First-principles data

the gas-phase reaction MoCl5(SH) → MoCl5 + SH | a collision-limit estimate on ωB97M(2)//PBE0-D3(BJ) (remark: not checked against measurements) | log10 of an upper bound on the high-pressure rate constant in s⁻¹ (200 °C) 7.8 | log10 of an upper bound on the high-pressure rate constant in s⁻¹ (300 °C) 9.6 | log10 of an upper bound on the high-pressure rate constant in s⁻¹ (400 °C) 10.8